Simulation summary

DFT (r2SCAN) gives the (100) surface of Zr4Rh2N (space group Fd-3m, no. 227) a surface energy of 2.03 J/m2.